compound, space group, theory, E_hull [meV per atom], cohesive energy per atom [eV per atom], crystallographic density Dx [g/cm³]
CuLa3O2S3, Pnma, r²SCAN, 0.0, 6.05, 5.81